| Formula | Symmetry | Method | Remark | ΔH_mix from the P3121 end members Te and Se [meV/atom] |
|---|---|---|---|---|
| TeSe5 | C2 | PBE | doubtful: the cell and its end members may not have kept one structure | -2.706 |